Calculated properties

formula	space group	case	method	remark	result
MgZn2CdS2Se2	Pm	-	DFT (PBEsol)	-	min. optical phonon freq. at Γ (imag. as negative) 48.91 cm⁻¹; relative permittivity εr (electronic contribution, averaged over directions) 6.159; direction-averaged n(0) 2.482
Sc3S2	R-3m, #166	+2.25% shear strain between [11-20] and [0001]	DFT (PBEsol)	-	min. optical phonon freq. at Γ (imag. as negative) 127.9 cm⁻¹
Mo3Ir	Pm-3n, #223	-2% uniaxial strain along [111]	PET-OMat-S (machine-learned potential)	-	min. optical phonon freq. at Γ (imag. as negative) 17.80 cm⁻¹
Ti2InN	R-3m	on the lattice of Hf2InN	HSE06 hybrid DFT	-	min. optical phonon freq. at Γ (imag. as negative) 67.21 cm⁻¹
GaBr2I	C2/m	-	HSE06+D3	-	min. optical phonon freq. at Γ (imag. as negative) 18.69 cm⁻¹
PtSSe	C2/m, #12	-1.2% biaxial strain in the (100) plane	rev-vdW-DF2	-	min. optical phonon freq. at Γ (imag. as negative) 97.23 cm⁻¹
Sn3S3Se2Te	R3, #146	-	r²SCAN+D3(BJ)	-	min. optical phonon freq. at Γ (imag. as negative) 65.38 cm⁻¹
Bi4SOSe2Cl4	Cm	-	r²SCAN+D3(BJ)	-	min. optical phonon freq. at Γ (imag. as negative) -37.34 cm⁻¹
ordered Cd0.6Zn0.4Te	I-4m2, #119	-	r2SCAN meta-GGA	-	min. optical phonon freq. at Γ (imag. as negative) 31.04 cm⁻¹
BaCd2N2	P-3m1	-	HSE06 hybrid DFT	-	min. optical phonon freq. at Γ (imag. as negative) 85.01 cm⁻¹
TiSi3C4	P3m1	-	GFN1-xTB (tight binding)	-	min. optical phonon freq. at Γ (imag. as negative) 107.9 cm⁻¹
Cd4Mg2Se3STe2	C2, #5	-	DFT (PBEsol)	-	min. optical phonon freq. at Γ (imag. as negative) 37.77 cm⁻¹
Ge2PtS2Te	P3m1	-	DFT (PBEsol)	-	min. optical phonon freq. at Γ (imag. as negative) 53.50 cm⁻¹
InBiOTe	Cmme	at 1.5 GPa	r2SCAN meta-GGA	-	min. optical phonon freq. at Γ (imag. as negative) -78.64 cm⁻¹
Sr3PbS4	Pmmm	on the lattice of Sr3PbSe4	DFT (PBEsol)	-	min. optical phonon freq. at Γ (imag. as negative) -68.12 cm⁻¹; relative permittivity εr (electronic contribution, averaged over directions) 6.162; direction-averaged n(0) 2.482
AgCd2InS4	I-42m, #121	at 6 GPa	PBE0	-	min. optical phonon freq. at Γ (imag. as negative) 30.98 cm⁻¹
AgH4MoNSe4	I-4	on the lattice of AgH4MoNS4	rVV10	-	min. optical phonon freq. at Γ (imag. as negative) -180.4 cm⁻¹
V3Ge2Sn	Imm2, #44	-	DFT (PBEsol)	doubtful: it relaxed to a cell whose proportions differ from the given one's by over 8%	min. optical phonon freq. at Γ (imag. as negative) -60.42 cm⁻¹
TaWCN	P-6m2, #187	-	SevenNet-0 (machine-learned potential)	-	min. optical phonon freq. at Γ (imag. as negative) 45.56 cm⁻¹
Ag4CuNCl2	Immm, #71	-	PET-OMat-S (machine-learned potential)	-	min. optical phonon freq. at Γ (imag. as negative) -48.77 cm⁻¹
ZrTaNb2Ge2	P4mm	-	DFT (PBEsol)	-	min. optical phonon freq. at Γ (imag. as negative) 81.46 cm⁻¹
ordered ZrW0.5Mo0.5	P4mm, #99	-	PET-OMat-S (machine-learned potential)	-	min. optical phonon freq. at Γ (imag. as negative) 105.3 cm⁻¹
In5GaAs2Sb4	C2, #5	+1.5% biaxial strain in the (001) plane	PET-OMAD-S (machine-learned potential)	-	min. optical phonon freq. at Γ (imag. as negative) 39.58 cm⁻¹
Ag2InGaSe2Te2	C2, #5	+1% biaxial strain in the (001) plane	HSE06 hybrid DFT	-	min. optical phonon freq. at Γ (imag. as negative) 26.60 cm⁻¹